First-principles data

crystal & system & theory & remark & greatest force pulling the departing fragment back [eV/Å] & rise of the departing fragment at the greatest force [Å] \\
\hline
bare α-quartz SiO$_{2}$(0001) surface, its dangling bonds closed by Si–O–Si bridges, with HCl added (7.0 per nm²) & recoil ejection of HCl from the surface, kick along the outward normal to the group HCl as a whole, which has no covalent bonds to the surface and whose Cl is outermost, 1.44 nm² cell at 0 K, one trajectory after a recoil of 0.1972 eV, the departing fragment being the kicked atoms with any ligands that hung on them, less any that have broken away & r²SCAN molecular dynamics & may be off, as the trajectory didn't conserve energy well & 0.10 & 1.72 \\
fluorinated m-ZrO$_{2}$(-111) slab with F coverage of 18.0 nm⁻² & recoil ejection of ZrF from the surface, outward-normal kick to the whole ZrF group incl. shared ligands, 3 Zr-O, 3 Zr-F and 1 F-Zr bonds to the surface, Zr 2.30 Å below the highest atom, 1.33 nm² cell, 0 K, one trajectory, 17.5 eV recoil, departing fragment = kicked atoms plus ligands that stayed on them, minus any that broke away & r²SCAN molecular dynamics & may be off, as the trajectory didn't conserve energy well & 5.32 & 0.61 \\